Computed values

compound	case	method	remark	harmonic ΔG_ads at 200 °C, 10 Pa [eV]	harmonic ΔG_ads at 300 °C, 10 Pa [eV]	harmonic ΔG_ads at 400 °C, 10 Pa [eV]
adsorbed CH3I on Si-terminated TaSi2(10-12)	-	optB88-vdW//rev-vdW-DF2	the same calculation in rev-vdW-DF2 missed its lab check on binding energies	0.52	0.75	0.97
CH2NCCH adsorbed on Ni/Si-terminated NiSi(111)	-	r2SCAN+rVV10//rev-vdW-DF2	the same calculation in rev-vdW-DF2 missed its lab check on binding energies	-2.70	-2.38	-2.07
AlCl3 adsorbed on Al-terminated Al3Ti(110)	-	RPBE//rev-vdW-DF2	the same calculation in rev-vdW-DF2 missed its lab check on binding energies	0.03	0.28	0.53
Co(acac)2/Co(0001)	acac: acetylacetonate	optB88-vdW//rev-vdW-DF2	the same calculation in rev-vdW-DF2 missed its lab check on binding energies	-0.91	-0.56	-0.21
cyclo[CH2CH2CH2CHCH] adsorbed on Si-terminated C49-TiSi2(021) (axes a < c < b)	-	r2SCAN+rVV10//rev-vdW-DF2	the same calculation in rev-vdW-DF2 missed its lab check on binding energies	-0.08	0.19	0.47
MoOI3 on Si-terminated h-MoSi2(10-11)	-	rev-vdW-DF2	this method missed its lab check on binding energies; the surface itself rearranges	-2.14	-1.83	-1.52
AlCl adsorbed on W(110)	-	r2SCAN+rVV10//rev-vdW-DF2	the same calculation in rev-vdW-DF2 missed its lab check on binding energies	-2.22	-1.99	-1.76
adsorbed BH2Cl on Ir(111)	-	rev-vdW-DF2	this method missed its lab check on binding energies	-0.84	-0.58	-0.33
adsorbed AlF3 on Al-terminated RuAl(100)	-	r2SCAN+rVV10//rev-vdW-DF2	the same calculation in rev-vdW-DF2 missed its lab check on binding energies	-1.72	-1.46	-1.20
SiH2I2 adsorbed on Si-terminated PtSi(011) (axes b < a < c)	-	r2SCAN+rVV10//rev-vdW-DF2	the same calculation in rev-vdW-DF2 missed its lab check on binding energies	0.64	0.89	1.15
AlF adsorbed on Ru(0001)	-	r2SCAN+rVV10//rev-vdW-DF2	the same calculation in rev-vdW-DF2 missed its lab check on binding energies	-2.27	-2.04	-1.82
AlI adsorbed on Al-terminated Al3Ta(110)	-	optB88-vdW//rev-vdW-DF2	the same calculation in rev-vdW-DF2 missed its lab check on binding energies; the surface itself rearranges; some starts fell apart, so it may be short-lived	-0.38	-0.13	0.12
SiF4 adsorbed on Si/Ti-terminated Ti5Si3(0001)	-	optB88-vdW//rev-vdW-DF2	the same calculation in rev-vdW-DF2 missed its lab check on binding energies; the program warned about an electronic state	-0.27	-0.02	0.23
cyclo[CH2CH2CH2CH2CH2CH2] adsorbed on Rh(211)	-	r2SCAN+rVV10//rev-vdW-DF2	the same calculation in rev-vdW-DF2 missed its lab check on binding energies; the slab's lower magnetic state isn't used	0.08	0.32	0.54
adsorbed CH2CHNCH2 on Si-terminated NiSi2(111)	-	RPBE//rev-vdW-DF2	the same calculation in rev-vdW-DF2 missed its lab check on binding energies	0.40	0.69	0.98
adsorbed AlH3 on Mo(110)	-	r2SCAN+rVV10//rev-vdW-DF2	the same calculation in rev-vdW-DF2 missed its lab check on binding energies; some starts fell apart, so it may be short-lived	-2.34	-2.10	-1.86